First-principles data

rev-vdW-DF2 run on NH-precovered Rh(111) (7.9 NH per nm²) with adsorbed NH2, in-plane cell area 1.01 nm² (remark: the layer rearranges into a higher form than its reference, and a lower one may exist) finished: shortest N–Rh bond length between adsorbate and surface = 2.07 Å, r(N–H) within the adsorbate = 1.02 Å